SbNbF8 (C2/m, #12) was studied in PBE+D3(BJ), where its enthalpy of formation equals -2.58 eV/atom.